Within r²SCAN, Ag8Sn3(100) surface in C2/m (9.1 Å film) is found to have a surface energy of 0.82 J/m2.